First-principles data

formula, case, theory, remark, result
clean (110) facet of Mo, "Mo(CO)6 adsorbed on a full inhibitor layer of hexafluoroacetylacetone (enol) (bound by Hhfac → C5HO2F6* + ½ H2; 2.6 per nm²), lateral cell area 1.54 nm², under 10 Pa of gas", transition-state theory on rev-vdW-DF2//r2SCAN+rVV10, not checked against measurements; with estimated vibrations, "base-10 logarithm of the equilibrium fractional coverage of the intact adsorbate at 250 °C, without reactions -10.4"
bare Ru(0001), "C atom (in C2H5N; bonded to 2 H and N, and to Ru of the surface) of the adsorbed product of the step NMe2* → MeN=CH2* + H* (earlier: NMe2 is adsorbed alone), coverage 0.99 per nm²", r2SCAN ΔSCF on r2SCAN+rVV10 geometries, "its lab check passed, but had no case like this; the product may have lower forms", C 1s core-electron binding energy (CEBE) from EF on a scale anchored to one measured line 283.79 eV
hydroxylated alpha-phase Al₂O₃ (0001) with 15.3 × 10¹⁴ bridging OH groups per cm², "N atom (in C8H24N4Ta; bonded to 2 C and Ta; accepting an H bond from O; one of 4 alike) of the adsorbed product of the step O-H* + Ta(NMe2)5 → O-Ta(NMe2)4* + HNMe2, at a coverage of 0.73/nm²", PBEsol ΔSCF on r2SCAN+rVV10 geometries, "its lab check passed, but had no case like this; the product may have lower forms", N 1s XPS binding energy referred to the vacuum level of the surface before adsorption and calibrated to a single measured peak 401.94 eV
gas-phase dissociative electron attachment e⁻ + SbH2Ph → SbH2⁻ + Ph, -, CCSD(T)//ωB97X-D3(BJ), not checked against measurements, minimum energy thermochemically required for the reaction at 0 K 1.49 eV